Computed values

Calculations on Au$_2$BeBr$_4$ (space group #121) with HSE06 hybrid DFT yield a CBM effective mass of 0.27 m₀.
With GGA-PBEsol, we obtain for Mg5In (space group R32) a density of electronic states g(E) within roughly 0.2 eV on either side of the Fermi level of 0.432 states/eV per atom, a Drude plasma energy ħω_p averaged over directions of 6.578 eV, an intraband plasma energy for polarisation parallel to the basal plane of 6.246 eV, an intraband plasma frequency ω$_p$ (E ∥ c) of 7.197 eV, a directionally averaged resistivity–mean free path product of 11.54 10⁻¹⁶ Ω m² and a basal-plane ρλ of 12.60 10⁻¹⁶ Ω m².